DFT results

At the r2SCAN+rVV10 level, bis(cyclopentadienyl)ruthenium adsorbed on a full inhibitor layer of 3-hexyne (bound by hexyne → C6H9* + ½ H2; 2.7 per nm²), less one molecule per cell, on Cu (111), bare (1.48 nm² supercell) shows a shortest adsorbate–surface H–Cu distance (H of the adsorbate, Cu of the surface) of 2.72 Å, a h(Ru) of the precursor above the uppermost heavy atom of the unperturbed layer of 1.1 Å and a Bader net charge of the adsorbate of -0.04 e. According to r2SCAN+rVV10, (1-ethyl-1,4-cyclohexadiene)(ethylbenzene)ruthenium adsorbed on Cu2O(100) with 5.6 bridging OH/nm² (model of native copper oxide) (1.43 nm² supercell) (remark: crowded by its periodic images) has a shortest adsorbate–surface H–Cu distance (H of the adsorbate, Cu of the surface) of 2.51 Å, a maximum adsorption-induced Ru–C bond stretching in the molecule of 4 % and a Bader net charge of the adsorbate of -0.01 e.